First-principles data

NiSi2 in Fm-3m
functional: AM05+SOC
N(E) within ~0.2 eV of E_F: 0.297 states/eV per atom
average electron speed at the Fermi level: 6.498 10⁵ m/s